First-principles data

## monoclinic Ag₂SeTe₂ (010) (C2/m, monoclinic), film 8.2 angstroms in thickness
TASK results
E_vac − EF: 4.99 eV

## orthorhombic CV₃ (010) (Cmcm, orthorhombic), film 12.6 angstroms in thickness
optPBE-vdW results
E_vac − EF: 4.44 eV